{"formula": "CdHgSeTe", "sg": "P3m1", "case": "-3% biaxial strain in the (0001) plane", "xc": "DFT-r2SCAN", "out-of-plane strain normal to (0001) [%]": 2.493}
{"formula": "ordered Ta₀.₇₅Nb₀.₂₅C", "sg": "R3̄m", "case": "+3% biaxial strain in the (0001) plane", "xc": "DFT (LDA)", "out-of-plane strain normal to (0001) [%]": -2.286}
{"formula": "AlB2-type TaB2", "sg": "P6/mmm", "case": "+1.5% biaxial strain in the (0001) plane", "xc": "DFT-PBE", "out-of-plane strain normal to (0001) [%]": -1.379}
{"formula": "2H-tungsten diselenide", "sg": "P6₃/mmc", "case": "+3% biaxial strain in the (0001) plane", "xc": "PBE+D3(BJ)", "out-of-plane strain normal to (0001) [%]": -1.099}
{"formula": "CdInAlO4", "sg": "R3m", "case": "+1.5% biaxial strain in the (0001) plane", "xc": "DFT-PBEsol", "out-of-plane strain normal to (0001) [%]": -1.317}
{"formula": "Li₂TaNbO₆", "sg": "R3̄", "case": "+1% biaxial strain in the (0001) plane", "xc": "DFT-PBEsol", "out-of-plane strain normal to (0001) [%]": -0.715}
{"formula": "LaLuY₂O₆", "sg": "P3m1", "case": "-2.25% biaxial strain in the (0001) plane", "xc": "DFT-PBE", "out-of-plane strain normal to (0001) [%]": 2.586}
{"formula": "ferroelectric lithium tantalate", "case": "+1.5% biaxial strain in the (0001) plane", "xc": "DFT-PBEsol", "out-of-plane strain normal to (0001) [%]": -0.896}
{"formula": "Cd₄Zn₂SSe₅", "sg": "P3m1", "case": "-1.5% biaxial strain in the (0001) plane", "xc": "DFT-r2SCAN", "out-of-plane strain normal to (0001) [%]": 1.157}
{"formula": "TaReS2Te2", "sg": "P3m1", "case": "+1.5% biaxial strain in the (0001) plane", "xc": "PBE+D3(BJ)", "out-of-plane strain normal to (0001) [%]": -0.530}
{"formula": "Hf2ZrS3Se3", "sg": "P3m1", "case": "-0.75% biaxial strain in the (0001) plane", "xc": "r2SCAN+D3(BJ)", "out-of-plane strain normal to (0001) [%]": 0.307}
{"formula": "MnFe2", "sg": "P-3m1", "case": "-1% biaxial strain in the (0001) plane", "xc": "DFT-PBEsol", "out-of-plane strain normal to (0001) [%]": 0.599}
{"formula": "MgGeN₂ (magnesium germanium nitride)", "sg": "R3m", "case": "+1.5% biaxial strain in the (0001) plane", "xc": "DFT-PBEsol", "out-of-plane strain normal to (0001) [%]": -0.593}
{"formula": "Ge₇SeTe₆", "sg": "R3", "case": "-2.4% biaxial strain in the (0001) plane", "xc": "DFT-r2SCAN", "out-of-plane strain normal to (0001) [%]": 3.812}
{"formula": "ordered Hg₀.₅Zn₀.₅S", "sg": "P3m1", "case": "-0.8% biaxial strain in the (0001) plane", "xc": "DFT (LDA)", "out-of-plane strain normal to (0001) [%]": 0.650}
{"formula": "Ge3N4", "sg": "P31c", "case": "-1.6% biaxial strain in the (0001) plane", "xc": "DFT-PBE", "out-of-plane strain normal to (0001) [%]": 1.020}
{"formula": "ZrSnS₃Se", "sg": "P3m1", "case": "+0.75% biaxial strain in the (0001) plane", "xc": "r2SCAN+D3(BJ)", "out-of-plane strain normal to (0001) [%]": -0.478}
{"formula": "In₂YAlN₄", "sg": "P3m1", "case": "+1.5% biaxial strain in the (0001) plane", "xc": "DFT-PBE", "out-of-plane strain normal to (0001) [%]": -1.295}
{"formula": "InGaPSb", "sg": "P3m1", "case": "-0.5% biaxial strain in the (0001) plane", "xc": "DFT-PBEsol", "out-of-plane strain normal to (0001) [%]": 0.228}
{"formula": "CdZnS2", "sg": "P3m1", "case": "+1.2% biaxial strain in the (0001) plane", "xc": "DFT-PBE", "out-of-plane strain normal to (0001) [%]": -0.819}
{"formula": "Ti₆AlSiC₄", "sg": "P6̄m2", "case": "+2% biaxial strain in the (0001) plane", "xc": "DFT-PBE", "out-of-plane strain normal to (0001) [%]": -1.015}
{"formula": "Cd₂Hg₂ZnTe₅", "sg": "R3m", "case": "-0.75% biaxial strain in the (0001) plane", "xc": "DFT-PBE", "out-of-plane strain normal to (0001) [%]": 0.542}
{"formula": "CuCrAsI", "sg": "R3m", "case": "+2% biaxial strain in the (0001) plane", "xc": "DFT-PBE", "out-of-plane strain normal to (0001) [%]": -2.144}
{"formula": "CuPt-ordered In2SbAs", "sg": "R3m", "case": "-2.4% biaxial strain in the (0001) plane", "xc": "DFT-PBEsol", "out-of-plane strain normal to (0001) [%]": 1.543}
{"formula": "Ta₂NbCrN₄", "sg": "P3m1", "case": "+1.2% biaxial strain in the (0001) plane", "xc": "DFT-PBE", "remark": "doubtful", "out-of-plane strain normal to (0001) [%]": -1.190}
{"formula": "FeCoSi₄", "sg": "R3̄m", "case": "+1.2% biaxial strain in the (0001) plane", "xc": "DFT-PBEsol", "out-of-plane strain normal to (0001) [%]": -1.201}
{"formula": "Hf₂Zr₃TaN₆", "sg": "P3m1", "case": "-3% biaxial strain in the (0001) plane", "xc": "DFT-r2SCAN", "out-of-plane strain normal to (0001) [%]": 1.664}
{"formula": "Hf₂CN", "sg": "R3̄m", "case": "+0.5% biaxial strain in the (0001) plane", "xc": "DFT-PBEsol", "out-of-plane strain normal to (0001) [%]": -0.317}
{"formula": "CrTaS₄", "sg": "P6̄m2", "case": "+1.5% biaxial strain in the (0001) plane", "xc": "rev-vdW-DF2", "out-of-plane strain normal to (0001) [%]": -0.427}
{"formula": "In₂Ga₂SSe₃", "sg": "P3m1", "case": "-2.4% biaxial strain in the (0001) plane", "xc": "PBE+D3(BJ)", "out-of-plane strain normal to (0001) [%]": 1.369}
{"formula": "hexagonal cadmium telluride", "case": "+1% biaxial strain in the (0001) plane", "xc": "DFT-PBEsol", "out-of-plane strain normal to (0001) [%]": -0.760}
{"formula": "GeS (germanium monosulfide)", "sg": "R3m", "case": "-3% biaxial strain in the (0001) plane", "xc": "rev-vdW-DF2", "out-of-plane strain normal to (0001) [%]": 4.590}